When orthorhombic Pd5Ag3 (space group Cmmm, #65) (under uniaxial strain of +1.6% in the [010] direction, other dimensions fixed) is calculated with HISS, the calculated band gap is 0.00 eV.